Formula	Symmetry	Case	Functional	Remark	Formation energy [eV]
Cu$_{2}$InAlO$_{4}$	Pnnm	point defect $\mathrm{V_{In}}$[0], pure-element reservoirs, 32-atom supercell	DFT (r2SCAN)	doubtful: it includes the strain energy of another functional's geometry	6.17
Rb4STe	R-3m	neutral S vacancy, 24-atom cell, from the pure elements	SCAN	doubtful: it includes the strain energy of another functional's geometry	4.13
L21 Ni$_{2}$ZnGe	-	point defect $\mathrm{Ni_{Zn}}$[0], pure-element reservoirs, 32-atom supercell	PET-OMat-S (machine-learned potential)	-	0.08
ordered GaP$_{0.5}$Sb$_{0.5}$	P3m1	point defect $\mathrm{V_{P}}$[0], pure-element reservoirs, 36-atom supercell	DFT (PBEsol)	-	1.63
Ga$_{3}$As$_{2}$P	I-4m2	point defect $\mathrm{As_{P}}$[0], pure-element reservoirs, 30-atom supercell	LAK	doubtful: it includes the strain energy of another functional's geometry	0.27
Si2GeO6	C2	neutral O vacancy (site 3 of 3), 54-atom cell, from the pure elements	DFT (r2SCAN)	-	5.58
MoGeSi	I4mm	neutral Mo vacancy, 27-atom cell, from the pure elements	PET-OMat-S (machine-learned potential)	-	2.99
Hg$_{2}$Mg$_{4}$Se$_{3}$Te$_{3}$	P3m1	point defect $\mathrm{Te_{Se}}$[0] (site 1 of 3), pure-element reservoirs, 48-atom supercell	DFT (r2SCAN)	-	0.31
ordered Mg$_{0.75}$Zn$_{0.25}$O	Pmmm	point defect $\mathrm{V_{O}}$[0] (site 2 of 3), pure-element reservoirs, 32-atom supercell	DFT (PBEsol)	-	5.58
ScZrGa$_{2}$Ge$_{2}$	Amm2	point defect $\mathrm{V_{Sc}}$[0], pure-element reservoirs, 36-atom supercell	DFT (PBEsol)	-	2.80
InAl$_{2}$P$_{3}$	Pmm2	point defect $\mathrm{V_{P}}$[0] (site 4 of 4), pure-element reservoirs, 24-atom supercell	DFT (PBE)	-	4.30
Na$_{3}$AgIn$_{2}$	Fd-3m	point defect $\mathrm{V_{Ag}}$[0], pure-element reservoirs, 24-atom supercell	DFT (PBEsol)	-	0.80
Al$_{2}$Ga$_{2}$PAs$_{3}$	Pm	point defect $\mathrm{V_{Al}}$[0] (next to 4 As), pure-element reservoirs, 32-atom supercell	DFT (r2SCAN)	doubtful: it includes the strain energy of another functional's geometry	4.46
Zr3Cu2Zn	Fd-3m	neutral O interstitial, 24-atom cell, from the pure elements	MACE-MPA-0 (machine-learned potential)	-	-5.50
Al6P5As	Pmm2	neutral P vacancy (site 2 of 3), 24-atom cell, from the pure elements	DFT (PBE)	-	4.12
ZrMoS$_{3}$Te	P3m1	point defect $\mathrm{V_{S}}$[0] (site 1 of 6), pure-element reservoirs, 36-atom supercell	PBE+D3(BJ)	-	2.82
C15 ZrV$_{2}$	Fd-3m	point defect $\mathrm{v_{Zr}}$[0], vanadium-rich, 24 atoms/cell	DFT (r2SCAN)	-	3.53
K$_{2}$Sb$_{2}$ZrS$_{6}$	P-3	point defect $\mathrm{V_{Sb}}$[0], pure-element reservoirs, 33-atom supercell	DFT (PBEsol)	-	2.50
MoN	P6$_{3}$/mmc	point defect $\mathrm{V_{N}}$[0], nitrogen-rich, 32 atoms/cell	DFT-LDA	doubtful: it includes the strain energy of another functional's geometry	2.29
WMo$_{2}$S$_{6}$	-	point defect $\mathrm{V_{W}}$[0] in a sheet, pure-element reservoirs, 36-atom supercell	DFT (PBEsol)	-	7.49
WMoS$_{2}$Te$_{2}$	P-6m2	point defect $\mathrm{Te_{W}}$[0], pure-element reservoirs, 24-atom supercell	r²SCAN+rVV10	doubtful: it includes the strain energy of another functional's geometry	4.44
Rh$_{2}$P	Fm-3m	point defect $\mathrm{Rh_{P}}$[0], rhodium-rich, 24 atoms/cell	DFT (PBEsol)	-	2.90
open-framework Si (Si24)	Cmcm	point defect $\mathrm{V_{Si}}$[0] (site 2 of 3), pure-element reservoirs, 36-atom supercell	DFT (r2SCAN)	-	4.23
Bi$_{3}$SbSTe$_{5}$	P1	point defect $\mathrm{V_{Te}}$[0] (site 5 of 5), pure-element reservoirs, 30-atom supercell	PBE+D3(BJ)	-	1.46
Rh$_{2}$O$_{3}$	R-3c	point defect $\mathrm{H_{i}}$[0], oxygen-rich, 40 atoms/cell	WC	doubtful: it includes the strain energy of another functional's geometry	0.75
NbW4	I4/mmm	neutral W-on-Nb antisite, 25-atom cell, Nb-rich	DFT (PBEsol)	-	0.26
willemite-II Si3N4	I-43d	neutral N vacancy, 28-atom cell, N-rich	DFT (PBEsol)	doubtful: it includes the strain energy of another functional's geometry	5.47
NaCdSb	Pnma	point defect $\mathrm{V_{Na}}$[0], pure-element reservoirs, 24-atom supercell	DFT (PBEsol)	-	1.36
AlF3	Pm-3m	neutral H interstitial, 32-atom cell, Al-rich	DFT (r2SCAN)	-	2.46
ZrNbO$_{4}$	P-4m2	point defect $\mathrm{Zr_{Nb}}$[0], pure-element reservoirs, 24-atom supercell	MACE-MPA-0 (machine-learned potential)	-	-3.73
ordered Al$_{0.75}$Ga$_{0.25}$As	P-43m	point defect $\mathrm{Ga_{i}}$[0], pure-element reservoirs, 32-atom supercell	DFT (PBEsol)	-	2.59
In$_{2}$ScAlO$_{4}$	P-3m1	point defect $\mathrm{In_{Sc}}$[0], pure-element reservoirs, 32-atom supercell	PW91	doubtful: it includes the strain energy of another functional's geometry	5.46